Within DFT (r2SCAN), monoclinic SnPdAs [#14] is found to have a permittivity at 633 nm (ε1) of 8.6 and a permittivity at 633 nm (ε2) of 28.

Rb2LiBS3 [C2] was studied in r2SCAN+rVV10, where its electron density of states mass equals 4.8 m_e, its effective density of conduction states at 300 K equals 2.6e+20 per cm³, its distance to the next conduction band equals 0.11 eV, its hole mass equals 5.0 m_e, its hole density of states mass equals 7.5 m_e and its effective density of valence states at 300 K equals 5.1e+20 per cm³.

trigonal BaAs₂O₆ [#162] was studied in DFT (r2SCAN), where its electrons per atom (filled shells, Ba 5p) equals 5.9, its band centre from the valence band top (filled shells, Ba 5p) equals -9.68 eV, its electrons per atom (filled shells, As 4s) equals 0.7, its band centre from the valence band top (filled shells, As 4s) equals -9.05 eV, its electrons per atom (filled shells, As 4p) equals 1.2 and its band centre from the valence band top (filled shells, As 4p) equals -4.84 eV.

Within DFT (r2SCAN), rhombohedral Ru₂UAc [#166] is found to have a volume of 24.5 Å³ per atom.

Within r2SCAN+rVV10, triclinic C₂₄H₄₀FeN₂O₄ [#2] is found to have an electron density of states mass of 13 m_e, an effective density of conduction states at 300 K of 1.2e+21 per cm³, a distance to the next conduction band of 0.36 eV, a hole density of states mass of 24 m_e, an effective density of valence states at 300 K of 2.9e+21 per cm³ and a distance to the next valence band of 0.05 eV.

monoclinic Ba₅GeBr₅ [#12] was studied in r2SCAN+rVV10, where its colour CIELAB (L*) equals 46, its colour CIELAB (a*) equals 1, its colour CIELAB (b*) equals 6 and its colour CIELAB (C*) equals 6.

monoclinic AlSr₂NaP₃ [#12] was studied in DFT (r2SCAN), where its mean electron mass equals 0.55 electron masses.

Within DFT (r2SCAN), Y2Zn2In [Cmmm] is found to have an interband ε2 (0.5 eV) of 70, an interband ε2 (0.75 eV) of 40, an interband ε2 (1 eV) of 18, an interband ε2 (1.25 eV) of 13, an interband ε2 (1.5 eV) of 18 and an interband ε2 (2 eV) of 11.

Within r2SCAN+rVV10, Cu2ScSb2O4Se2 [I4/mmm] is found to have a permittivity at 633 nm (ε1) of 11 and a permittivity at 633 nm (ε2) of 3.5.

trigonal Sn₆AuTi₁₀ [#162] was studied in DFT (r2SCAN), where its net spin moment (with spin-orbit coupling) equals 5.10 μB per formula unit.

Within r2SCAN+rVV10, triclinic C₁₂H₁₆FNO₄ [#2] is found to have a hole mass (at 4° from a) of 3.2 m_e and a hole mass (at 9° from [011]) of 19 m_e.

HfZrMoCu [F-43m] was studied in DFT (r2SCAN), where its electrons per atom (filled shells, Cu 3d) equals 9.6 and its band centre from the Fermi level (filled shells, Cu 3d) equals -3.50 eV.